Computed values

| Compound | Space group | System | Functional | Remark | Result |
|---|---|---|---|---|---|
| Na3Cl2I | P-3m1, no. 164 | neutral sodium vacancy defect (next to 6 Cl), 24-atom supercell | DFT (PBE) | - | avg. 1NN radial relaxation around the defect (+ outward, − inward) 0.118 Å; largest displacement magnitude among host-lattice atoms 0.287 Å |
| TeSe2 | P4_32_12, no. 96 | neutral tellurium vacancy defect, 24-atom supercell | DFT (PBE) | - | avg. 1NN radial relaxation around the defect (+ outward, − inward) -0.127 Å; largest displacement magnitude among host-lattice atoms 0.880 Å |
| VNiSi | F-43m, no. 216 | neutral nickel on the silicon site, 24-atom supercell | DFT (PBE) | - | avg. 1NN radial relaxation around the defect (+ outward, − inward) 0.098 Å; largest displacement magnitude among host-lattice atoms 0.098 Å |
| Ta3NbSi4C8 | P3m1 | neutral Ta vacancy (site 1 of 3), 48-atom cell | DFT (PBE) | - | avg. 1NN radial relaxation around the defect (+ outward, − inward) 0.084 Å; largest displacement magnitude among host-lattice atoms 0.136 Å |
| PdNiSi4 | R-3m, no. 166 | neutral nickel on the silicon site (next to 1 Ni, 3 Pd and 6 Si), 24-atom supercell | DFT (PBEsol) | - | avg. 1NN radial relaxation around the defect (+ outward, − inward) -0.026 Å; largest displacement magnitude among host-lattice atoms 0.346 Å |
| ordered Ga0.5Al0.5N | P3m1, no. 156 | neutral gallium on the aluminum site, (0001)-oriented, in-plane biaxial strain of -2%, supercell size 36 atoms | DFT (PBEsol) | - | avg. 1NN radial relaxation around the defect (+ outward, − inward) 0.046 Å; largest displacement magnitude among host-lattice atoms 0.056 Å |
| PdAu | R-3m, no. 166 | neutral gold vacancy defect, 32-atom supercell | DFT (PBE) | - | avg. 1NN radial relaxation around the defect (+ outward, − inward) -0.050 Å; largest displacement magnitude among host-lattice atoms 0.074 Å |
| defect chalcopyrite CdIn2Te4 | I-4, no. 82 | neutral indium on the cadmium site, 35-atom supercell | DFT (PBEsol) | - | avg. 1NN radial relaxation around the defect (+ outward, − inward) 0.023 Å; largest displacement magnitude among host-lattice atoms 0.043 Å |
| Zr2AlN | P6_3/mmc, no. 194 | neutral nitrogen vacancy defect, 32-atom supercell | DFT (PBEsol) | - | avg. 1NN radial relaxation around the defect (+ outward, − inward) 0.057 Å; largest displacement magnitude among host-lattice atoms 0.059 Å |
| HfSiC2 | P3m1 | neutral Si vacancy (site 2 of 3), 36-atom cell | DFT (PBEsol) | - | avg. 1NN radial relaxation around the defect (+ outward, − inward) 0.403 Å; largest displacement magnitude among host-lattice atoms 0.458 Å |
| Al4Te2SeS | P3m1 | neutral Al vacancy (site 1 of 4), 32-atom cell | PBE+D3(BJ) | - | avg. 1NN radial relaxation around the defect (+ outward, − inward) -0.562 Å; largest displacement magnitude among host-lattice atoms 0.956 Å |
| tetragonal SrTiO3 | - | neutral titanium vacancy defect, 40-atom supercell | DFT (PBEsol) | - | avg. 1NN radial relaxation around the defect (+ outward, − inward) 0.092 Å; largest displacement magnitude among host-lattice atoms 0.170 Å |
| La7RuPdTe2 | Cm, no. 8 | neutral lanthanum vacancy defect (site 1 of 7), 33-atom supercell | DFT-LDA | - | avg. 1NN radial relaxation around the defect (+ outward, − inward) 0.006 Å; largest displacement magnitude among host-lattice atoms 0.484 Å |
| Ti2CN | R-3m, no. 166 | neutral carbon vacancy defect, 28-atom supercell | DFT-LDA | - | avg. 1NN radial relaxation around the defect (+ outward, − inward) 0.102 Å; largest displacement magnitude among host-lattice atoms 0.105 Å |
| ordered Hf0.2Ti0.8Se2 | P-3m1, no. 164 | neutral selenium vacancy defect (site 4 of 5), 45-atom supercell | PBE+D3(BJ) | - | avg. 1NN radial relaxation around the defect (+ outward, − inward) 0.294 Å; largest displacement magnitude among host-lattice atoms 0.327 Å |
| VNbC2 | P-6m2, no. 187 | neutral vanadium vacancy defect, 36-atom supercell | DFT (PBEsol) | - | avg. 1NN radial relaxation around the defect (+ outward, − inward) 0.207 Å; largest displacement magnitude among host-lattice atoms 0.234 Å |
| ordered Ga1.5Al0.5O3 | R3, no. 146 | neutral aluminum vacancy defect, 40-atom supercell | DFT (PBEsol) | - | avg. 1NN radial relaxation around the defect (+ outward, − inward) 0.180 Å; largest displacement magnitude among host-lattice atoms 0.232 Å |
| ferroelectric LiTaO3 | - | neutral tantalum vacancy defect, 40-atom supercell | DFT (PBEsol) | - | avg. 1NN radial relaxation around the defect (+ outward, − inward) 0.265 Å; largest displacement magnitude among host-lattice atoms 0.706 Å |
| In5AlN6 | P3m1 | neutral N vacancy (site 4 of 6), 36-atom cell | DFT (PBE) | doubtful: the result may have an error that comes from the set-up or the analysis | avg. 1NN radial relaxation around the defect (+ outward, − inward) 0.192 Å |
| Sb3AsSe3 | R3m, no. 160 | neutral arsenic vacancy defect, 28-atom supercell | DFT (PBEsol) | - | avg. 1NN radial relaxation around the defect (+ outward, − inward) -0.180 Å; largest displacement magnitude among host-lattice atoms 1.115 Å |
| α-cristobalite SiO2 | P41212 | neutral Si vacancy, 24-atom cell | DFT (PBE) | - | avg. 1NN radial relaxation around the defect (+ outward, − inward) -0.180 Å; largest displacement magnitude among host-lattice atoms 0.503 Å |
| HfMoN2 | P-6m2, no. 187 | neutral molybdenum vacancy defect, 36-atom supercell | DFT (PBEsol) | - | avg. 1NN radial relaxation around the defect (+ outward, − inward) 0.115 Å; largest displacement magnitude among host-lattice atoms 0.144 Å |
| BiSb3Te6 | P1, no. 1 | neutral antimony vacancy defect (site 3 of 3), 30-atom supercell | PBE+D3(BJ) | - | avg. 1NN radial relaxation around the defect (+ outward, − inward) -0.073 Å; largest displacement magnitude among host-lattice atoms 0.217 Å |
| ordered ZnS0.5Se0.5 | P3m1, no. 156 | neutral zinc vacancy defect (site 4 of 6), 48-atom supercell | DFT (PBEsol) | - | avg. 1NN radial relaxation around the defect (+ outward, − inward) -0.079 Å; largest displacement magnitude among host-lattice atoms 0.256 Å |
| ordered W0.5Mo0.5Se1.75Te0.25 | P3m1, no. 156 | neutral molybdenum vacancy defect (next to 6 Se), 36-atom supercell | PBE+D3(BJ) | - | avg. 1NN radial relaxation around the defect (+ outward, − inward) -0.021 Å; largest displacement magnitude among host-lattice atoms 0.058 Å |
| ordered WS0.5Se1.5 | P3m1, no. 156 | neutral selenium on the tungsten site (next to 6 Se), 24-atom supercell | PBE+D3(BJ) | - | avg. 1NN radial relaxation around the defect (+ outward, − inward) 0.084 Å; largest displacement magnitude among host-lattice atoms 0.164 Å |
| ordered ZrCoP0.5Sb0.5 | R3m, no. 160 | neutral zirconium on the antimony site, 24-atom supercell | DFT (PBE) | - | avg. 1NN radial relaxation around the defect (+ outward, − inward) -0.060 Å; largest displacement magnitude among host-lattice atoms 0.067 Å |
| Y2TaNbO8 | C2 | neutral Nb-on-Y antisite (site 2 of 2), 24-atom cell | DFT (PBE) | - | avg. 1NN radial relaxation around the defect (+ outward, − inward) -0.069 Å; largest displacement magnitude among host-lattice atoms 0.101 Å |
| CSi7 | Amm2, no. 38 | neutral silicon vacancy defect (site 2 of 5), 32-atom supercell | r2SCAN meta-GGA | - | avg. 1NN radial relaxation around the defect (+ outward, − inward) -0.500 Å; largest displacement magnitude among host-lattice atoms 1.721 Å |
| Ni3Al5 | C2/m, no. 12 | neutral aluminum vacancy defect (next to 6 Al and 6 Ni), 32-atom supercell | DFT (PBEsol) | - | avg. 1NN radial relaxation around the defect (+ outward, − inward) -0.002 Å; largest displacement magnitude among host-lattice atoms 0.233 Å |
| Ga5AlAs6 | R3, no. 146 | neutral arsenic vacancy defect (site 4 of 4), 24-atom supercell | DFT (PBEsol) | - | avg. 1NN radial relaxation around the defect (+ outward, − inward) -0.320 Å; largest displacement magnitude among host-lattice atoms 0.371 Å |
| TiNi2Al | Fm-3m | neutral Ni vacancy, 32-atom cell | DFT (PBE) | - | avg. 1NN radial relaxation around the defect (+ outward, − inward) -0.046 Å; largest displacement magnitude among host-lattice atoms 0.087 Å |